GeSi3 (P3m1), +3% biaxial strain in the (0001) plane
functional: Tersoff (force field)
total energy per atom referenced to zero strain: 22.96 meV/atom
average in-plane normal stress (+ tensile, − compressive): 5.687 GPa

PtGe$_{2}$ (#58)
functional: RPBE
DOS near E$_{F}$ (about ±0.4 eV): 0.351 states/eV per atom

AuCdPb8 (C222)
functional: PBE
mass per unit volume: 10.53 g/cm³
mean NN distance: 3.016 Å
unit-cell edge length a: 7.130 Å
lattice parameter b: 12.17 Å
c: 7.152 Å
average of the 8 shortest interatomic distances from the Cd site: 3.151 Å

Au$_{2}$GeCO (#38)
functional: PBEsol
formation energy: 0.39 eV per atom

PbO, sheet, +1% biaxial strain in its plane
functional: HSE06@PBE
VBM depth below vacuum: 5.73 eV

Fe$_{4}$CoPtNi$_{4}$ (#6), +4.5% biaxial strain in the (001) plane
functional: EAM (force field)
total energy per atom referenced to zero strain: 37.76 meV/atom
average in-plane normal stress (+ tensile, − compressive): 10.30 GPa

TaNb$_{6}$N$_{7}$ (#187), +1.2% biaxial strain in the (0001) plane
functional: PBE
total energy per atom referenced to zero strain: 6.759 meV/atom
average in-plane normal stress (+ tensile, − compressive): 8.406 GPa

Mn$_{2}$CuCoGe$_{2}$ (#187), -0.8% uniaxial strain along [1-100]
functional: PBE
calculated band gap E$_{g}$: 0.00 eV